## Ba<sub>2</sub>SiO<sub>2</sub>S<sub>2</sub> in P2<sub>1</sub>/m, No. 11, As<sub>S</sub> defect (5-fold site), 1 out of 8
DFT-LDA results
net spin moment of the cell: 1 μB
largest spin moment on one atom: 0.317 μB

## Cd2SeTe in P3m1, Bi substituting for Cd (next to 1 Se and 3 Te), 1 in 16
DFT (PBEsol) results
remark: doubtful: the moment doesn't fit the electron count, so bands are partly filled on this k-mesh
net spin moment of the cell: 0.546 μB
largest spin moment on one atom: 0.109 μB

## chalcopyrite CdGeP<sub>2</sub> in I-42d, No. 122, Bi<sub>Ge</sub> defect, 1 out of 10
DFT-LDA results
net spin moment of the cell: 0.926 μB
largest spin moment on one atom: 0.066 μB

## Ga2B3N5 in Cm, neutral Ga vacancy (site 2 of 2), 30-atom cell
DFT (PBEsol) results
remark: doubtful: the moment doesn't fit the electron count, so bands are partly filled on this k-mesh
net spin moment of the cell: 1.381 μB
largest spin moment on one atom: 0.267 μB

## V<sub>4</sub>HfTiO<sub>10</sub> in Amm2, No. 38, Vac<sub>O</sub><sup>0</sup> defect (next to 1 Hf and 2 V), periodic cell with 48 atoms
B1WC results
net spin moment of the cell: 24 μB
largest spin moment on one atom: 1.857 μB

## MgSiO<sub>3</sub> post-perovskite in Cmcm, No. 63, Sb<sub>Mg</sub> defect, 1 out of 12
LMBJ results
net spin moment of the cell: 1 μB
largest spin moment on one atom: 0.326 μB

## LiNbO3-type ZnSnO<sub>3</sub>, Cd<sub>Sn</sub> defect, 1 out of 8
optB88-vdW results
net spin moment of the cell: 1.999 μB
largest spin moment on one atom: 0.183 μB

## SrCaGe in F-43m, No. 216, Na<sub>Ca</sub> defect, 1 out of 8
optB88-vdW results
remark: doubtful: the moment doesn't fit the electron count, so bands are partly filled on this k-mesh
net spin moment of the cell: 0.854 μB
largest spin moment on one atom: 0.116 μB

## RbMnCl<sub>2</sub>Br in I4/mcm, No. 140, V<sub>Mn</sub><sup>0</sup> defect, periodic cell with 40 atoms
r2SCAN meta-GGA results
net spin moment of the cell: 3 μB
largest spin moment on one atom: 4.520 μB

## rock-salt SnTe in Fm-3m, No. 225, Ir<sub>Sn</sub> defect, 1 out of 16
DFT-LDA results
remark: doubtful
net spin moment of the cell: 1 μB
largest spin moment on one atom: 0.250 μB

## half-Heusler VRuSb, Mn<sub>Ru</sub> defect, 1 out of 8
SCAN+rVV10 results
remark: doubtful
net spin moment of the cell: 1 μB
largest spin moment on one atom: 2.115 μB

## chalcopyrite ZnSiP<sub>2</sub> in I-42d, No. 122, Ir<sub>Si</sub> defect, 1 out of 10
DFT (PBEsol) results
net spin moment of the cell: 1 μB
largest spin moment on one atom: 0.232 μB